{"compound": "low-density amorphous structure of InGaZnO4 at 5.53 grams per cubic centimetre", "system": "In atom (bonded to 5 O and 1 H; to 6 O without the defect; 1.95 Å from the defect) at an O vacancy holding two H (charge +2; as one H on metal and a hydroxyl; the missing O was bonded to 2 In and 1 Zn; nearest metals In at 2.1 Å, In at 2.1 Å, Zn at 2.6 Å, Zn at 3.6 Å and Zn at 3.6 Å)", "method": "HSE06 on r²SCAN geometries", "remark": "such values missed their lab check, which had only other elements; a learned potential made the glass", "C_Q(¹¹⁵In) [MHz]": -115}
{"compound": "amorphous InGaZnO_x (In/Ga/Zn molar ratio 1/4/1)", "system": "In atom (bonded to 5 O; 3.10 Å from the defect) at interstitial H (charge +1; as a hydroxyl; nearest metals Ga at 2.5 Å, In at 2.7 Å, Ga at 2.8 Å, In at 3.1 Å and Ga at 3.2 Å)", "method": "DFT-r2SCAN", "remark": "such values missed their lab check, which had only other elements; a learned potential made the glass", "C_Q(¹¹⁵In) [MHz]": -203, "asymmetry η_Q of the quadrupole coupling tensor": 0.51}